First-principles data

β-silicon nitride, point defect Sb_N, on the N site with 3 Si neighbours at a mean 1.74 Å, net spin 1 μB at charge -3 and 0 μB at charge -4
functional: HISS + one-dimensional multiphonon theory with HSE06 coupling
remark: it has rearranged away from the named sites; one charge is never the lowest (negative U); an unsure charge correction; the repulsion is overstated; such values missed their lab check badly, and real capture can be far faster
direct NMP electron capture cross section, 300 K, charge state -3: 1.9e-21 cm²

monoclinic HfO2 in P21/c, P on Hf's site, net spin 1 μB at charge 0 and 0 μB at charge -1
functional: HSE06 + one-dimensional multiphonon theory
remark: one charge is never the lowest (negative U); the host also self-traps holes; other routes probably dominate; such values missed their lab check badly, and real capture can be far faster
direct multiphonon-emission cross section for valence-band hole capture at 300 K, q = -1: 2e-18 cm²
direct multiphonon-emission cross section for valence-band hole capture at 150 K, q = -1: 9.8e-19 cm²
direct multiphonon-emission cross section for valence-band hole capture at 450 K, q = -1: 7e-18 cm²
hole capture coefficient C_p at 300 K by direct multiphonon capture, initial charge state -1: 1.3e-11 cm³/s
thermal activation energy of σ_p near 300 K, hole capture by the defect in charge state -1: 0.06 eV

4H-silicon carbide, point defect Mo_i, net spin 2 μB at charge +2 and 1 μB at charge +1
functional: HISS + one-dimensional multiphonon theory with HSE06 coupling
remark: the spin is unsure; the carrier changes its orbital on the way; from an extrapolated curve; such values missed their lab check badly, and real capture can be far faster
direct multiphonon-emission cross section for valence-band hole capture at 300 K, q = +1: 2.9e-21 cm²

wurtzite gallium nitride, point defect Si_N, net spin 0 μB at charge +3 and 1 μB at charge +2
functional: r²SCAN + one-dimensional multiphonon theory with HSE06 coupling
remark: it has rearranged away from the named sites; one charge is never the lowest (negative U); the same atoms are lower as another defect; from an extrapolated curve; other routes probably dominate; such values missed their lab check badly, and real capture can be far faster
direct NMP electron capture cross section, 300 K, charge state +3: 5.2e-20 cm²

diamond cubic Si in Fd-3m, interstitial H next to interstitial O, net spin 0 μB at charge +1 and 1 μB at charge 0
functional: r²SCAN + one-dimensional multiphonon theory with HSE06 coupling
remark: one charge is never the lowest (negative U); from an extrapolated curve; other routes probably dominate; such values missed their lab check badly, and real capture can be far faster
direct multiphonon-emission cross section for valence-band hole capture at 300 K, q = 0: 5.6e-24 cm²

alpha-quartz silica in P3_221, point defect Nb_Si, net spin 0 μB at charge +1 and 1 μB at charge 0
functional: r²SCAN + one-dimensional multiphonon theory with HSE06 coupling
remark: the carrier changes its orbital on the way; from an extrapolated curve; other routes probably dominate; depends on where the coupling is taken; such values missed their lab check badly, and real capture can be far faster
direct NMP electron capture cross section, 300 K, charge state +1: 3.8e-15 cm²

IGZO in P2/m, point defect F_i, with its cations ordered, net spin 1 μB at charge 0 and 0 μB at charge -1
functional: HSE06 + one-dimensional multiphonon theory
remark: the carrier changes its orbital on the way; one vibration describes it poorly; from an extrapolated curve; other routes probably dominate; such values missed their lab check badly, and real capture can be far faster
direct multiphonon-emission cross section for valence-band hole capture at 300 K, q = -1: 3.2e-15 cm²
direct multiphonon-emission cross section for valence-band hole capture at 150 K, q = -1: 4.1e-15 cm²
direct multiphonon-emission cross section for valence-band hole capture at 450 K, q = -1: 2.6e-15 cm²
hole capture coefficient C_p at 300 K by direct multiphonon capture, initial charge state -1: 2.6e-08 cm³/s
thermal activation energy of σ_p near 300 K, hole capture by the defect in charge state -1: -0.01 eV